Simulation summary

| Crystal | Space group | System | Method | Result |
|---|---|---|---|---|
| LiAu4Sn | F-43m, No. 216 | - | PET-OMat-S (machine-learned potential) | minimum optical phonon frequency ω_min at the Γ point (imaginary modes negative) -42.56 cm-1 |
| NbSn2Se2S4 | C2/m, No. 12 | -1.5% equibiaxial strain in (001) | r²SCAN+D3(BJ) | atomic volume 22.9 Å³ per atom |
| ZrSSe | Pmn21, No. 31 | - | rVV10 | calculated minimum direct band gap 0.733 eV |
| inverse perovskite Sr3SnO | - | +4.5% shear, axes [110] and [001] | DFT (r2SCAN) | nearest-neighbor distance averaged over all atoms 2.779 Å; minimum first-shell coordination distance d_min of Sn 3.586 Å; maximum first-shell bond length around tin 3.702 Å |
| CoZn | Pmmn, No. 59 | - | DFT (PBEsol) | DOS near EF (about ±0.2 eV) 0.655 states/eV per atom; mean Fermi velocity ⟨vF⟩ 3.331 10⁵ m/s; near-EF spin polarization -34.79 %; maximum local spin moment 1.312 μB |
| Co3Se2 | Cmcm, No. 63 | - | PBEsol+DMFT | largest persistent d-electron local moment in the paramagnet 0.403 μB; largest unscreened (instantaneous) d-shell local moment 1.475 μB; mass enhancement m*/m 1.735 |
| ZrNb2Al4 | I4/mmm, No. 139 | - | SevenNet-0 (machine-learned potential) | polycrystalline shear modulus in the Voigt-Reuss-Hill approximation 23.77 GPa; isotropic Young's modulus in the Voigt–Reuss–Hill (VRH) scheme 67.04 GPa; elastic modulus C11 186.5 GPa; elastic modulus C12 112.4 GPa; elastic modulus C13 95.02 GPa; elastic modulus C33 151.1 GPa |
| PbZnTe2 | C2/m | - | DFT (PBEsol) | calculated band gap 0.00 eV |